Calculated properties

According to r2SCAN+rVV10, CdBi₂ (space group #98) has a states at the Fermi level per eV per atom of its element (Cd 4d) of 0.003, a states at the Fermi level per eV per atom of its element (Bi 6s) of 0.004 and a states at the Fermi level per eV per atom of its element (Bi 6p) of 0.097.